Calculated properties

monoclinic BrIn2S4Sc (space group C2/m); HSE06; mean bond length between the In site and its 3 nearest neighbours: 2.579 Å